First-principles data

[r2SCAN] (100)-oriented cubic double perovskite WMgBa2O6 surface: γ_surf = 1.3 J/m²
[r2SCAN] (21-30)-oriented Li17N6H surface (P31m, no. 157) (remark: may be polar): γ_surf = 0.8 J/m²
[r2SCAN] (0001)-oriented Zr8O3N6 surface (R-3m, no. 166): γ_surf = 0.1 J/m²
[r2SCAN] (100)-oriented Ag23S8Br8Cl surface (Pm, no. 6) (remark: perhaps lowered by a distortion): γ_surf = 0.2 J/m²
[r2SCAN] (01-12)-oriented Ni2PaLaSi2 surface (P-3m1, no. 164), no spin: γ_surf = 1.4 J/m²
[r²SCAN+rVV10] In2GaAlTe4 (I-42m), (321) surface: γ_surf = 0.3 J/m²
[r2SCAN] (10-17)-oriented Os5Si4 surface (R-3m, no. 166): γ_surf = 1.7 J/m²
[r2SCAN] (221)-oriented GaNi3Mn2 surface (C2/m, no. 12): γ_surf = 1.8 J/m²